Computed values

crystal; symmetry; functional; absorptive part of the interband relative permittivity at 3 eV; absorptive part of the interband relative permittivity at 5 eV
LiMgTl; P6₃/mmc; r2SCAN; 8.4; 2.3